compound; symmetry; method; remark; total energy with respect to the CsCl structure type [meV/atom]
orthorhombic WMo; Cmmm; DFT (PBE); doubtful: it includes the strain energy of another functional's geometry; 6.04
L10 NiZn; P4/mmm; r2SCAN meta-GGA; doubtful: it includes the strain energy of another functional's geometry; -13.52
rhombohedral FeNi; R-3m; PET-OMat-S (machine-learned potential); -; -87.57
TlI; Cmcm; PET-MAD-S 1.6 (machine-learned potential); doubtful: it includes the strain energy of another functional's geometry; -10.79
rhombohedral InGa; R-3m; DFT (PBE); doubtful: it includes the strain energy of another functional's geometry; 8.96
rhombohedral iron platinum; R-3m; DFT (PBE); doubtful: it includes the strain energy of another functional's geometry; -58.12
L11 CoPt; R-3m; MACE-MPA-0 (machine-learned potential); -; -115.6
B19 TiPt; Pmma; WC; doubtful: it includes the strain energy of another functional's geometry; -159.9